| crystal | space group | method | lattice parameter a [Å] | cell parameter along the b axis [Å] | lattice parameter c [Å] | mass per unit volume [g/cm3] | ⟨d_NN⟩ [Å] | lattice angle β of the conventional cell [degrees] |
|---|---|---|---|---|---|---|---|---|
| Nb₂O₆Sc | P2₁/c, no. 14 | r²SCAN | 7.885 | 4.774 | 5.697 | 5.072 | 1.985 | 93.92 |